DFT results

Formula, Symmetry, System, Theory, Remark, Result
a-GaZnO (Ga:Zn = 1:5), -, "Zn atom (neighbours O at 1.82, 1.89 and 1.95 Å; nearest metal Ga at 2.66 Å; 2.43 Å from the defect) at an O vacancy (charge +2; the missing O was bonded to 4 Zn; nearest metals Zn at 2.4 Å, Zn at 2.5 Å, Zn at 2.5 Å, Zn at 2.7 Å and Zn at 3.6 Å)", HSE06 ΔSCF on r2SCAN geometries, "not checked against measurements; a learned potential made the glass; without the cell's charged background, about 0.2 eV higher per unit of positive charge", core-electron binding energy shift ΔCEBE of Zn 2p from the Zn mean in the defect-free film 1.28 eV
dissociation of gaseous Al(SiH3)3 into Al(SiH3)2 and SiH3, -, -, PBE0-D3(BJ)//ωB97X-D3(BJ), not checked against measurements, bond dissociation energy at 0 K 2.77 eV
low-density non-crystalline InGaZnO4 (mass density 4.75 g/cm³), -, "O atom (bonded to 1 In and 2 Ga; 2.80 Å from the defect) at an O vacancy holding one H (charge +1; as H on metal; the missing O was bonded to 1 In, 1 Ga and 1 Zn; nearest metals Zn at 1.8 Å, Ga at 2.2 Å, In at 2.2 Å, Ga at 3.2 Å and Zn at 3.7 Å)", LAK on r2SCAN geometries, such values missed their lab check; a learned potential made the glass, ¹⁷O quadrupole coupling C_Q (eQV_zz/h) 4.85 MHz
(0001)-oriented β-Si3N4 with 6.0 NH2 and 6.0 NH surface species per nm², -, "band of the antisymmetric N-H stretch of weakly hydrogen-bonded NH2 bonded to Si (3 modes per cell) at the reacting site before the step N-H* + Si(nPr)Cl3 → N-Si(nPr)Cl2* + HCl, cell area 1.5 nm²", r2SCAN+rVV10, not checked against measurements, per-cell infrared absorption intensity for light polarized normal to the surface 11 km/mol
gaseous TiH3(SH), -, name: trihydrido(sulfanyl)titanium, ωB97X-D3(BJ), -, centre-to-ligand Ti–H distance 1.686 angstrom; titanium–sulfur distance 2.244 angstrom; minimum H-Ti-H angle 109 deg; largest H–Ti–H bond angle 111 deg; angle H-Ti-S 109 deg
bare Ru(0001), -, "(cyclopentadienyl)tris(dimethylamido)hafnium adsorbed on a full inhibitor layer of thiophene (bound by thiophene → C4H4S*; 2.5 per nm²), 1.57 nm² cell", transition-state theory on rev-vdW-DF2//r2SCAN+rVV10, not checked against measurements; with estimated vibrations, Arrhenius activation energy for molecular desorption (250 °C) 0.72 eV; log10 k_des (k_des in s⁻¹) for desorption of the intact molecule at 150 °C 10.5; log10 k_des (k_des in s⁻¹) for desorption of the intact molecule at 250 °C 12.1
the gas-phase ion-pair formation e⁻ + Mg(SiH3)2 → Mg(SiH3)⁺ + SiH3⁻ + e⁻, -, -, B2GP-PLYP-D3(BJ)//ωB97X-D3(BJ), not checked against measurements, 0 K thermochemical threshold energy 7.62 eV
RuAl intermetallic, "Pm-3m, #221", "free-standing (110) nanofilm (thickness 2.32 nm), thickness of 11 atomic planes", PBEsol on rescaled r2SCAN geometries, this method missed its lab check on elements' work functions, work function 4.82 eV
wurtzite AlN co-doped with Ca (8.33% of cation sites) and Si (8.33% of cation sites), -, "(0001) film under +2% biaxial strain, one quasirandom Al40Ca4Si4N48 supercell, lowest of the unconstrained polarization-reversal paths found, 48 f.u. reversed", PBEsol, not checked against measurements, energy barrier for polarization reversal 69.5 meV per formula unit
HF2⁻ attack on a GaF2(H2O)-OGa(OH)2(H2O) cluster representing Ga2O3 with Ga–O bond rupture in aqueous medium, -, "3 additional explicit H₂O, etchant at 1 mol L⁻¹, path starting with binding of the new group at the metal center", ωB97M-V/SMD//B3LYP-D4, "this method missed its lab check; includes the metal's uptake of water; the metal may hold too few waters; forms with a further bridge, which can be much lower, were left out", electronic energy of the product complex relative to the isolated reactants -114.0 kJ mol⁻¹
amorphous In-Ga oxide (In:Ga = 2:1), -, "In atom (bonded to 5 O; 3.28 Å from the defect) at interstitial H (charge -1; as a hydroxyl; nearest metals Ga at 2.4 Å, In at 2.7 Å, In at 2.8 Å, In at 2.8 Å and In at 3.2 Å)", r2SCAN, "not checked against measurements; a learned potential made the glass; it may ionize in a larger cell; metals trap two of the electrons, and in HSE06 such forms are almost never as stable as charge +1; without the cell's charged background, about 0.2 eV higher per unit of positive charge; with the core hole its sign may differ", "In 1s binding energy shift without final-state effects, relative to the In average in the defect-free film -0.44 eV; change in the atom's initial-state In 1s binding energy on introducing the defect 0.22 eV"
reaction acac* → CH3C(CH)O* + CH3CO* on Ni/Si-terminated NiSi(111), -, acac: acetylacetonate, RPBE//rev-vdW-DF2, not checked against measurements, "reaction energy relative to isolated adsorbed species, without coadsorbate interactions -0.65 eV"
"SiO2 (amorphous, 4.1 surface OH per nm²)", -, "F atom (bonded to Ta; F-Ta 1.84 Å) of intact adsorbed TaF5, coverage 0.69 × 10¹⁴ cm⁻²", r2SCAN ΔSCF on r2SCAN+rVV10 geometries, "its lab check passed, but had no case like this; one small patch, and a learned potential made the glass; the surface is metastable, as it has a lower form", F 1s XPS binding energy referred to the vacuum level of the surface before adsorption and calibrated to a single measured peak 692.08 eV
clean (110)-oriented InP surface, -, "surface In atom (bonded to 3 P, and to S of the adsorbate; 0.4 Å below the adsorbate-free surface's top heavy atom) beside intact adsorbed EtSH, coverage 0.68 × 10¹⁴ cm⁻²", r2SCAN on r2SCAN+rVV10 geometries, -, "ground-state Bader charge of In 0.92 e; In Bader charge (core-hole state, incl. hole charge) 1.06 e"
"substrate-free HfO2 film with a thickness of 6 cation layers, cut parallel to the (010) plane of the polar Pca21 crystal", -, "polar along c, each face carrying 2 NH in place of 2 O per 26 Å²", r2SCAN+rVV10, not checked against measurements, "surface stress fxx (x along the 5.04 Å cell edge, tensile > 0) -0.83 N/m; transverse surface stress (90° to the 5.04 Å cell axis, tensile > 0) 1.37 N/m; magnitude of the surface stress fxy (x along the 5.04 Å cell edge) 0.04 N/m"
gaseous HfH⁺, -, "singlet, cation of: hafnium monohydride", ωB97X-D3(BJ), -, Hf Hirshfeld charge 1.09 e; H Hirshfeld charge -0.09 e